amorphous HfO$_2$ with a surface F density of 6.7 nm⁻², reaction Mo(CO)6 → Mo(CO)5* + CO, 1.19 nm² cell by rev-vdW-DF2//r²SCAN+rVV10 (remark: r2SCAN+rVV10 missed its lab check on barriers; includes a rearrangement of the surface; one patch of a glass that a learned potential made; the slab has a lower form) -> activation barrier from the adsorbed state 1.44 eV
bare tungsten(110), reaction MoCl5 → MoCl4* + Cl* at a full inhibitor layer of imidazole (bound by imidazole → C3H3N2* + ½ H2; 6.1 per nm²), 1.48 nm² cell by optB88-vdW//r²SCAN+rVV10 (remark: not checked against measurements; other bonds change too; the inhibitors move aside, over an unknown barrier) -> ΔE$_r$ for forming the adsorbed products from the non-interacting reactants -2.08 eV
CH3-terminated a-SiO$_2$ (a proxy for SiOCH, with Si-CH$_3$ and OH coverages of 2.8 and 1.4 nm⁻², respectively) holding the species formed in O-H* + WCl$_5$ → O-WCl$_4$* + HCl, H2 adsorbed, 1.45 nm² cell by optB88-vdW//r²SCAN+rVV10 (remark: not checked against measurements; one patch of a glass that a learned potential made; the reference surface relaxed to a lower form; the slab may have a lower form) -> non-dissociative adsorption energy (negative if bound) -0.04 eV
bare TiN(100), MoCl5 adsorbed on a full inhibitor layer of 1-octanethiol (bound by OctSH → C8H17S* + ½ H2; 5.6 per nm²), 1.78 nm² cell by r²SCAN+rVV10 -> nearest-neighbor distance from the molecule's Cl to inhibitor H 2.83 Å, z-position of the precursor Mo relative to the top heavy atom of the undisturbed layer 2.9 Å, adsorbate net charge from Bader analysis -0.38 e